According to r2SCAN, Sb3AlN3As (Pm) has an atomic volume of 19 Å^3/atom.
At the HISS level, ordered WIn₀.₅Ga₀.₅O₄ (Imm2, No. 44) shows an atomic volume of 11 Å^3/atom.
At the r2SCAN level, CuAgCdSiS₂Te₂ (C2, No. 5) shows an atomic volume of 25 Å^3/atom.
According to r2SCAN+D3(BJ), N (nitrogen) (C2/c, No. 15) (under 2 GPa pressure) has an atomic volume of 16 Å^3/atom.